DFT results

Formula & Space group & Case & Method & Result \\
\hline
Fe$_{3}$GaO$_{6}$ & Ima2 & - & r²SCAN+U & energy of formation -1.8 eV/atom \\
VOICl$_{6}$ & P$\bar{1}$ & - & r²SCAN+D4 & volume 27 Å³/atom \\
MnAuAl & I4mm & - & r²SCAN & density 9.95 g/cm³; energy above competing phases 139 meV/atom; cohesive energy 3.69 eV/atom; states at Fermi level 0.42 per eV per atom \\
KCoO$_{2}$ & P3$_{1}$21 & - & r²SCAN+U fit to orders, Monte Carlo & Néel temperature by the fit to orders 604 K \\
CdGaAlS$_{4}$ & I$\bar{4}$ & - & HSEsol & calculated least direct gap 3.67 eV; density 3.57 g/cm³; energy above competing phases 13 meV/atom \\
K$_{2}$HfI$_{6}$ & I4/m & - & r²SCAN+rVV10 & density 4.66 g/cm³; energy above competing phases 15 meV/atom; cohesive energy 3.26 eV/atom \\
Ca$_{2}$MnS$_{3}$ & P$\bar{3}$m1 & - & r²SCAN & density 3.03 g/cm³; cohesive energy 4.67 eV/atom \\
La$_{3}$CrN$_{5}$ & I4/mcm & - & r²SCAN & volume 15 Å³/atom \\
Rb2K2RhO4 & C2/m & - & r²SCAN & volume 20 Å³/atom \\
Ti$_{3}$Pt & Pm$\bar{3}$m & (221) facet & r²SCAN & surface energy 2.0 J/m2 \\
YCo$_{4}$B$_{4}$ & P4$_{2}$/n & - & r²SCAN & energy of formation -0.4 eV/atom \\
Mn$_{2}$SiO$_{6}$ & P4$_{2}$/mnm & - & HSE & calculated band gap 2.1 eV \\